First-principles data

Calculations on the (110) cubic AuCuSi surface (#216) (8.1 Å thin film) with PBEsol (remark: doubtful) yield a D(E) averaged from about 0.2 eV below to about 0.2 eV above E_F of 0.274 states/eV per atom. Calculations on tetragonal Al₂EuGa₂ (#139) with PBEsol yield a D(E) averaged from about 0.2 eV below to about 0.2 eV above E_F of 0.454 states/eV per atom, a DOS spin polarization near E_F of 25.50 % and a maximum local spin moment of 6.803 μB. With r2SCAN+SOC, we obtain for the (010) triclinic In₂LaPd₈ surface (#2) (6.2 Å thin film) (remark: doubtful) a D(E) averaged from about 0.2 eV below to about 0.2 eV above E_F of 0.341 states/eV per atom. With vdW-DF3-opt1, we obtain for the (010) orthorhombic AlHfRh surface (#62) (8.5 Å thin film) a D(E) averaged from about 0.2 eV below to about 0.2 eV above E_F of 0.599 states/eV per atom. Calculations on the (001) monoclinic Cu₂Te₃Zr surface (#12) (21.4 Å thin film) with r2SCAN yield a D(E) averaged from about 0.2 eV below to about 0.2 eV above E_F of 0.059 states/eV per atom. With HSE06, we obtain for the (110) surface of Pt3CuAl2 (P4/mmm) (4.0 Å film) (remark: doubtful) a D(E) averaged from about 0.2 eV below to about 0.2 eV above E_F of 0.272 states/eV per atom. Calculations on the (001) monoclinic Fe₂Pd₅ surface (#15) (10.5 Å thin film) with HSE06 yield a D(E) averaged from about 0.2 eV below to about 0.2 eV above E_F of 0.380 states/eV per atom and a DOS spin polarization near E_F of -39.51 %. Calculations on the (010) surface of La2Ni2Ga (C2/c) (11.0 Å film) with EV93 yield a D(E) averaged from about 0.2 eV below to about 0.2 eV above E_F of 0.834 states/eV per atom. Calculations on monoclinic MoNbSe₆W (#8) with OFR2 yield a D(E) averaged from about 0.2 eV below to about 0.2 eV above E_F of 0.413 states/eV per atom. Calculations on the (101̄0) hexagonal Cu₃MgZn₂ surface (#194) (10.8 Å thin film) with optPBE-vdW yield a D(E) averaged from about 0.2 eV below to about 0.2 eV above E_F of 0.365 states/eV per atom. Calculations on the (110) tetragonal Nb₅Ru₃ surface (#123) (11.2 Å thin film) with WC yield a D(E) averaged from about 0.2 eV below to about 0.2 eV above E_F of 1.021 states/eV per atom. Calculations on the (010) surface of TaNb2Mo3 (Amm2) (9.6 Å film) with WC yield a D(E) averaged from about 0.2 eV below to about 0.2 eV above E_F of 1.057 states/eV per atom. Calculations on a (100) thin film of Pt₅Sc₂Zn (around 8 Å in thickness, indices relative to the ordered structure's axes) with PBEsol yield a D(E) averaged from about 0.2 eV below to about 0.2 eV above E_F of 0.387 states/eV per atom. With rev-vdW-DF2, we obtain for the (001) surface of Ti2Rh3 (I4/mmm) (7.5 Å film) a D(E) averaged from about 0.2 eV below to about 0.2 eV above E_F of 0.954 states/eV per atom. Calculations on the (110) tetragonal AuPt₃Zn₂ surface (#123) (6.0 Å thin film) with HSE06 (remark: doubtful) yield a D(E) averaged from about 0.2 eV below to about 0.2 eV above E_F of 0.281 states/eV per atom. With r2SCAN+rVV10, we obtain for the (100) tetragonal Ge₂Mn₂Zr surface (#139) (3.8 Å thin film) a D(E) averaged from about 0.2 eV below to about 0.2 eV above E_F of 0.443 states/eV per atom, a DOS spin polarization near E_F of 19.93 % and a maximum local spin moment of 4.069 μB. Calculations on hexagonal As₂PdY₂ (#186) with rMS-RPBEl yield a D(E) averaged from about 0.2 eV below to about 0.2 eV above E_F of 0.180 states/eV per atom. Calculations on monoclinic F₂O₂Rb (#12) with optB86b-vdW yield a D(E) averaged from about 0.2 eV below to about 0.2 eV above E_F of 0.863 states/eV per atom. With r2SCAN+rVV10, we obtain for the (001) face of tetragonal nickel monogermanide (NiGe) (#129) (14.4 Å thin film) (remark: doubtful) a D(E) averaged from about 0.2 eV below to about 0.2 eV above E_F of 0.478 states/eV per atom. With r2SCAN, we obtain for the (010) orthorhombic NbPRu surface (#62) (7.4 Å thin film) a D(E) averaged from about 0.2 eV below to about 0.2 eV above E_F of 0.637 states/eV per atom. With MS-PBEl, we obtain for the (100) tetragonal CrRuTa₆ surface (#139) (11.2 Å thin film) a D(E) averaged from about 0.2 eV below to about 0.2 eV above E_F of 0.944 states/eV per atom. Calculations on the (112̄0) trigonal Cu₂Pt surface (#164) (4.0 Å thin film) with PBEsol yield a D(E) averaged from about 0.2 eV below to about 0.2 eV above E_F of 0.865 states/eV per atom. With PBEsol, we obtain for the (010) orthorhombic Ge₄ScZr surface (#38) (7.6 Å thin film) a D(E) averaged from about 0.2 eV below to about 0.2 eV above E_F of 0.644 states/eV per atom. With MS-PBEl, we obtain for hexagonal PdZn₅ (#189) a D(E) averaged from about 0.2 eV below to about 0.2 eV above E_F of 0.252 states/eV per atom. With PBEsol, we obtain for the (010) orthorhombic Mo₂V₃W₃ surface (#71) (10.9 Å thin film) a D(E) averaged from about 0.2 eV below to about 0.2 eV above E_F of 0.737 states/eV per atom. With PBEsol, we obtain for La2Sc (R32) a D(E) averaged from about 0.2 eV below to about 0.2 eV above E_F of 1.600 states/eV per atom. Calculations on the (100) orthorhombic O₅RuW surface (#51) (9.6 Å thin film) with rev-vdW-DF2 yield a D(E) averaged from about 0.2 eV below to about 0.2 eV above E_F of 0.388 states/eV per atom. Calculations on the (110) cubic AuY₂Zn surface (#225) (10.0 Å thin film) with OFR2 yield a D(E) averaged from about 0.2 eV below to about 0.2 eV above E_F of 0.724 states/eV per atom. With r2SCAN, we obtain for the (100) tetragonal B₂CNiRhY surface (#119) (5.4 Å thin film) a D(E) averaged from about 0.2 eV below to about 0.2 eV above E_F of 0.379 states/eV per atom. Calculations on a (100) thin film of BaGePRh₂ (around 8 angstroms thick, outermost rhodium swapped out for cobalt) with GAM yield a D(E) averaged from about 0.2 eV below to about 0.2 eV above E_F of 0.433 states/eV per atom. With PBEsol, we obtain for the (010) surface of HfSb2 (Pnnm) (18.7 Å film) a D(E) averaged from about 0.2 eV below to about 0.2 eV above E_F of 0.478 states/eV per atom. Calculations on monoclinic Al₅Ni₄Ru (#12) with HSE06 yield a D(E) averaged from about 0.2 eV below to about 0.2 eV above E_F of 0.325 states/eV per atom.